## an isolated pair of neutral S and Sc atoms, lowest electronic state found, relative to the separate atoms
scalar-relativistic MP2 results
remark: not checked against measurements; less sure, as one determinant describes the pair poorly
pair interaction energy at an interatomic distance of 1.1 Å: 47.56 eV
pair interaction energy at an interatomic distance of 1.4 Å: 11.84 eV

## free pair of neutral nitrogen and vanadium atoms, most stable electronic state found, E = 0 for the dissociated atoms
scalar-relativistic CCSD(T) results
remark: not checked against measurements
pair interaction energy at an interatomic distance of 1.4 Å: -3.859 eV

## an isolated pair of neutral Mg and Fe atoms, lowest electronic state found, relative to the separate atoms
scalar-relativistic LDA results
remark: not checked against measurements
pair interaction energy at an interatomic distance of 0.45 Å: 849.4 eV
pair interaction energy at an interatomic distance of 0.5 Å: 620.5 eV
pair interaction energy at an interatomic distance of 0.6 Å: 355.6 eV
pair interaction energy at an interatomic distance of 0.7 Å: 219.6 eV
pair interaction energy at an interatomic distance of 0.8 Å: 138.8 eV
pair interaction energy at an interatomic distance of 0.9 Å: 86.35 eV

## free pair of neutral lithium and zinc atoms, most stable electronic state found, E = 0 for the dissociated atoms
scalar-relativistic LDA results
remark: not checked against measurements
pair interaction energy at an interatomic distance of 1.3 Å: 6.460 eV
pair interaction energy at an interatomic distance of 1.4 Å: 4.676 eV
pair interaction energy at an interatomic distance of 1.5 Å: 3.379 eV
pair interaction energy at an interatomic distance of 1.6 Å: 2.431 eV
pair interaction energy at an interatomic distance of 1.8 Å: 1.255 eV
pair interaction energy at an interatomic distance of 2 Å: 0.444 eV

## an isolated pair of neutral W and Os atoms, lowest electronic state found, relative to the separate atoms
scalar-relativistic ωB97M-V results
remark: not checked against measurements
pair interaction energy at an interatomic distance of 1 Å: 275.8 eV

## free pair of neutral boron and strontium atoms, most stable electronic state found, E = 0 for the dissociated atoms
scalar-relativistic LDA results
remark: not checked against measurements
pair interaction energy at an interatomic distance of 0.4 Å: 822.6 eV
pair interaction energy at an interatomic distance of 0.45 Å: 597.3 eV
pair interaction energy at an interatomic distance of 0.5 Å: 444.1 eV
pair interaction energy at an interatomic distance of 0.6 Å: 262.4 eV
pair interaction energy at an interatomic distance of 0.7 Å: 164.6 eV
pair interaction energy at an interatomic distance of 0.8 Å: 104.6 eV

## free pair of neutral bromine and niobium atoms, most stable electronic state found, E = 0 for the dissociated atoms
scalar-relativistic LDA results
remark: not checked against measurements
pair interaction energy at an interatomic distance of 0.3 Å: 9014.4 eV
pair interaction energy at an interatomic distance of 0.35 Å: 6019.7 eV
pair interaction energy at an interatomic distance of 0.4 Å: 4186.9 eV
pair interaction energy at an interatomic distance of 0.45 Å: 3042.9 eV
pair interaction energy at an interatomic distance of 0.5 Å: 2211.3 eV
pair interaction energy at an interatomic distance of 0.6 Å: 1176.3 eV

## free pair of neutral chlorine and yttrium atoms, most stable electronic state found, E = 0 for the dissociated atoms
scalar-relativistic MP2 results
remark: not checked against measurements; less sure, as one determinant describes the pair poorly
pair interaction energy at an interatomic distance of 1.1 Å: 83.60 eV

## free pair of neutral carbon and molybdenum atoms, most stable electronic state found, E = 0 for the dissociated atoms
scalar-relativistic CCSD(T) results
remark: not checked against measurements
pair interaction energy at an interatomic distance of 0.125 Å: 11574.1 eV
pair interaction energy at an interatomic distance of 0.15 Å: 8361.7 eV
pair interaction energy at an interatomic distance of 0.2 Å: 4908.8 eV
pair interaction energy at an interatomic distance of 0.25 Å: 3168.3 eV
pair interaction energy at an interatomic distance of 0.3 Å: 2098.8 eV
pair interaction energy at an interatomic distance of 0.35 Å: 1429.7 eV

## isolated system of two neutral iridium atoms, most stable electronic state found, E = 0 for the dissociated atoms
scalar-relativistic Hartree-Fock results
remark: not checked against measurements
pair interaction energy at an interatomic distance of 1 Å: 311.0 eV

## free pair of neutral nitrogen and neon atoms, most stable electronic state found, E = 0 for the dissociated atoms
scalar-relativistic r²SCAN results
remark: not checked against measurements
pair interaction energy at an interatomic distance of 0.07 Å: 9168.7 eV
pair interaction energy at an interatomic distance of 0.1 Å: 5466.2 eV
pair interaction energy at an interatomic distance of 0.125 Å: 3836.0 eV
pair interaction energy at an interatomic distance of 0.15 Å: 2817.6 eV
pair interaction energy at an interatomic distance of 0.2 Å: 1684.4 eV
pair interaction energy at an interatomic distance of 0.25 Å: 1112.9 eV

## free pair of neutral mercury and bismuth atoms, most stable electronic state found, E = 0 for the dissociated atoms
scalar-relativistic LDA results
remark: not checked against measurements; lacks spin-orbit coupling, which matters here
pair interaction energy at an interatomic distance of 1.2 Å: 175.9 eV
pair interaction energy at an interatomic distance of 1.3 Å: 114.8 eV
pair interaction energy at an interatomic distance of 1.4 Å: 74.43 eV
pair interaction energy at an interatomic distance of 1.5 Å: 48.30 eV
pair interaction energy at an interatomic distance of 1.6 Å: 31.26 eV
pair interaction energy at an interatomic distance of 1.8 Å: 12.78 eV

## free pair of neutral neon and osmium atoms, most stable electronic state found, E = 0 for the dissociated atoms
scalar-relativistic MP2 results
remark: not checked against measurements; lacks spin-orbit coupling, which matters here
pair interaction energy at an interatomic distance of 0.9 Å: 127.7 eV
pair interaction energy at an interatomic distance of 1 Å: 80.85 eV
pair interaction energy at an interatomic distance of 1.1 Å: 51.20 eV
pair interaction energy at an interatomic distance of 1.2 Å: 32.47 eV
pair interaction energy at an interatomic distance of 1.3 Å: 20.79 eV
pair interaction energy at an interatomic distance of 1.4 Å: 13.62 eV

## free pair of neutral tellurium and iodine atoms, most stable electronic state found, E = 0 for the dissociated atoms
scalar-relativistic Hartree-Fock results
remark: not checked against measurements
pair interaction energy at an interatomic distance of 1.4 Å: 71.21 eV
pair interaction energy at an interatomic distance of 1.5 Å: 49.64 eV
pair interaction energy at an interatomic distance of 1.6 Å: 34.32 eV
pair interaction energy at an interatomic distance of 1.8 Å: 15.56 eV
pair interaction energy at an interatomic distance of 2 Å: 6.188 eV
pair interaction energy at an interatomic distance of 2.2 Å: 1.764 eV

## free pair of neutral strontium and bismuth atoms, most stable electronic state found, E = 0 for the dissociated atoms
scalar-relativistic PBE0 results
remark: not checked against measurements; lacks spin-orbit coupling, which matters here
pair interaction energy at an interatomic distance of 1.1 Å: 196.4 eV
pair interaction energy at an interatomic distance of 1.2 Å: 133.8 eV
pair interaction energy at an interatomic distance of 1.3 Å: 92.59 eV
pair interaction energy at an interatomic distance of 1.4 Å: 64.34 eV
pair interaction energy at an interatomic distance of 1.5 Å: 44.86 eV
pair interaction energy at an interatomic distance of 1.6 Å: 31.33 eV

## free pair of neutral yttrium and iridium atoms, most stable electronic state found, E = 0 for the dissociated atoms
scalar-relativistic ωB97M-V results
remark: not checked against measurements; lacks spin-orbit coupling, which matters here
pair interaction energy at an interatomic distance of 1.1 Å: 138.7 eV
pair interaction energy at an interatomic distance of 1.2 Å: 83.77 eV
pair interaction energy at an interatomic distance of 1.3 Å: 49.66 eV
pair interaction energy at an interatomic distance of 1.4 Å: 28.27 eV
pair interaction energy at an interatomic distance of 1.5 Å: 14.89 eV
pair interaction energy at an interatomic distance of 1.6 Å: 6.604 eV

## an isolated pair of neutral Na and Nb atoms, lowest electronic state found, relative to the separate atoms
scalar-relativistic Hartree-Fock results
remark: not checked against measurements
pair interaction energy at an interatomic distance of 0.5 Å: 929.2 eV
pair interaction energy at an interatomic distance of 0.6 Å: 515.7 eV
pair interaction energy at an interatomic distance of 0.7 Å: 300.0 eV
pair interaction energy at an interatomic distance of 0.8 Å: 187.3 eV
pair interaction energy at an interatomic distance of 0.9 Å: 124.6 eV
pair interaction energy at an interatomic distance of 1 Å: 86.50 eV

## free pair of neutral niobium and mercury atoms, most stable electronic state found, E = 0 for the dissociated atoms
scalar-relativistic CCSD(T) results
remark: not checked against measurements
pair interaction energy at an interatomic distance of 0.35 Å: 10984.9 eV
pair interaction energy at an interatomic distance of 0.9 Å: 437.0 eV
pair interaction energy at an interatomic distance of 1 Å: 271.4 eV
pair interaction energy at an interatomic distance of 1.1 Å: 173.3 eV
pair interaction energy at an interatomic distance of 1.2 Å: 113.0 eV
pair interaction energy at an interatomic distance of 1.3 Å: 74.93 eV

## free pair of neutral chlorine and lanthanum atoms, most stable electronic state found, E = 0 for the dissociated atoms
scalar-relativistic Hartree-Fock results
remark: not checked against measurements
pair interaction energy at an interatomic distance of 0.6 Å: 957.7 eV
pair interaction energy at an interatomic distance of 0.7 Å: 580.7 eV
pair interaction energy at an interatomic distance of 0.8 Å: 378.7 eV
pair interaction energy at an interatomic distance of 0.9 Å: 257.4 eV
pair interaction energy at an interatomic distance of 1 Å: 177.4 eV
pair interaction energy at an interatomic distance of 1.1 Å: 122.1 eV

## an isolated pair of neutral P and Rb atoms, lowest electronic state found, relative to the separate atoms
scalar-relativistic r²SCAN results
remark: not checked against measurements
pair interaction energy at an interatomic distance of 0.5 Å: 1129.5 eV
pair interaction energy at an interatomic distance of 0.6 Å: 635.4 eV
pair interaction energy at an interatomic distance of 0.7 Å: 387.6 eV
pair interaction energy at an interatomic distance of 0.8 Å: 254.0 eV
pair interaction energy at an interatomic distance of 0.9 Å: 173.5 eV
pair interaction energy at an interatomic distance of 1 Å: 117.6 eV

## free pair of neutral palladium and silver atoms, most stable electronic state found, E = 0 for the dissociated atoms
scalar-relativistic Hartree-Fock results
remark: not checked against measurements
pair interaction energy at an interatomic distance of 0.35 Å: 8501.8 eV
pair interaction energy at an interatomic distance of 0.4 Å: 5834.1 eV
pair interaction energy at an interatomic distance of 0.45 Å: 4181.9 eV
pair interaction energy at an interatomic distance of 0.5 Å: 3098.9 eV
pair interaction energy at an interatomic distance of 0.6 Å: 1771.4 eV
pair interaction energy at an interatomic distance of 0.7 Å: 1013.0 eV

## free pair of neutral nitrogen and chlorine atoms, most stable electronic state found, E = 0 for the dissociated atoms
scalar-relativistic CCSD(T) results
remark: not checked against measurements
pair interaction energy at an interatomic distance of 0.8 Å: 68.82 eV
pair interaction energy at an interatomic distance of 0.9 Å: 36.99 eV
pair interaction energy at an interatomic distance of 1 Å: 18.76 eV
pair interaction energy at an interatomic distance of 1.1 Å: 8.487 eV
pair interaction energy at an interatomic distance of 1.2 Å: 2.816 eV
pair interaction energy at an interatomic distance of 1.3 Å: -0.223 eV

## an isolated pair of neutral Sr and W atoms, lowest electronic state found, relative to the separate atoms
scalar-relativistic Hartree-Fock results
remark: not checked against measurements
pair interaction energy at an interatomic distance of 0.35 Å: 9524.3 eV
pair interaction energy at an interatomic distance of 0.4 Å: 6539.9 eV
pair interaction energy at an interatomic distance of 0.45 Å: 4612.1 eV
pair interaction energy at an interatomic distance of 0.5 Å: 3280.2 eV
pair interaction energy at an interatomic distance of 0.6 Å: 1719.4 eV
pair interaction energy at an interatomic distance of 0.7 Å: 979.4 eV

## an isolated pair of neutral Kr and Mo atoms, lowest electronic state found, relative to the separate atoms
scalar-relativistic CCSD(T) results
remark: not checked against measurements; less sure, as one determinant describes the pair poorly
pair interaction energy at an interatomic distance of 2 Å: 4.285 eV

## an isolated pair of neutral Br and Zr atoms, lowest electronic state found, relative to the separate atoms
scalar-relativistic Hartree-Fock results
remark: not checked against measurements
pair interaction energy at an interatomic distance of 0.3 Å: 8864.8 eV
pair interaction energy at an interatomic distance of 0.35 Å: 5951.7 eV
pair interaction energy at an interatomic distance of 0.4 Å: 4131.8 eV
pair interaction energy at an interatomic distance of 0.45 Å: 2995.4 eV
pair interaction energy at an interatomic distance of 0.5 Å: 2208.4 eV
pair interaction energy at an interatomic distance of 0.6 Å: 1175.7 eV

## an isolated pair of neutral As and Tl atoms, lowest electronic state found, relative to the separate atoms
scalar-relativistic PBE0 results
remark: not checked against measurements
pair interaction energy at an interatomic distance of 0.35 Å: 9193.2 eV
pair interaction energy at an interatomic distance of 0.4 Å: 6342.3 eV
pair interaction energy at an interatomic distance of 0.45 Å: 4483.4 eV
pair interaction energy at an interatomic distance of 0.5 Å: 3197.5 eV
pair interaction energy at an interatomic distance of 0.6 Å: 1695.8 eV
pair interaction energy at an interatomic distance of 0.7 Å: 972.9 eV

## free pair of neutral boron and nickel atoms, most stable electronic state found, E = 0 for the dissociated atoms
scalar-relativistic CCSD(T) results
remark: not checked against measurements
pair interaction energy at an interatomic distance of 0.35 Å: 788.9 eV
pair interaction energy at an interatomic distance of 0.4 Å: 564.4 eV
pair interaction energy at an interatomic distance of 0.45 Å: 412.4 eV
pair interaction energy at an interatomic distance of 0.5 Å: 302.7 eV
pair interaction energy at an interatomic distance of 0.6 Å: 162.8 eV
pair interaction energy at an interatomic distance of 0.7 Å: 86.96 eV

## an isolated pair of neutral Ge and La atoms, lowest electronic state found, relative to the separate atoms
scalar-relativistic r²SCAN results
remark: not checked against measurements; r2SCAN's free La atom has a configuration that isn't the lowest in CCSD(T)
pair interaction energy at an interatomic distance of 1.6 Å: 16.37 eV
pair interaction energy at an interatomic distance of 1.8 Å: 5.495 eV
pair interaction energy at an interatomic distance of 2 Å: 0.277 eV
pair interaction energy at an interatomic distance of 2.2 Å: -1.980 eV
pair interaction energy at an interatomic distance of 2.4 Å: -2.729 eV

## free pair of neutral selenium and tungsten atoms, most stable electronic state found, E = 0 for the dissociated atoms
scalar-relativistic CCSD(T) results
remark: not checked against measurements; lacks spin-orbit coupling, which matters here
pair interaction energy at an interatomic distance of 1 Å: 194.2 eV
pair interaction energy at an interatomic distance of 1.1 Å: 123.5 eV
pair interaction energy at an interatomic distance of 1.2 Å: 79.76 eV
pair interaction energy at an interatomic distance of 1.3 Å: 50.64 eV
pair interaction energy at an interatomic distance of 1.4 Å: 30.73 eV
pair interaction energy at an interatomic distance of 1.5 Å: 17.66 eV

## an isolated pair of neutral B and Sb atoms, lowest electronic state found, relative to the separate atoms
scalar-relativistic PBE0 results
remark: not checked against measurements
pair interaction energy at an interatomic distance of 1.5 Å: 2.961 eV
pair interaction energy at an interatomic distance of 1.6 Å: 0.691 eV
pair interaction energy at an interatomic distance of 1.8 Å: -1.669 eV
pair interaction energy at an interatomic distance of 2 Å: -2.468 eV

## free pair of neutral silver and lead atoms, most stable electronic state found, E = 0 for the dissociated atoms
scalar-relativistic Hartree-Fock results
remark: not checked against measurements; lacks spin-orbit coupling, which matters here
pair interaction energy at an interatomic distance of 2 Å: 4.394 eV
pair interaction energy at an interatomic distance of 2.2 Å: 1.537 eV
pair interaction energy at an interatomic distance of 2.4 Å: 0.301 eV

## free pair of neutral helium and bismuth atoms, most stable electronic state found, E = 0 for the dissociated atoms
scalar-relativistic LDA results
remark: not checked against measurements
pair interaction energy at an interatomic distance of 0.1 Å: 10043.7 eV
pair interaction energy at an interatomic distance of 0.125 Å: 6829.2 eV
pair interaction energy at an interatomic distance of 0.15 Å: 4852.7 eV
pair interaction energy at an interatomic distance of 0.2 Å: 2709.1 eV
pair interaction energy at an interatomic distance of 0.25 Å: 1685.2 eV
pair interaction energy at an interatomic distance of 0.3 Å: 1123.1 eV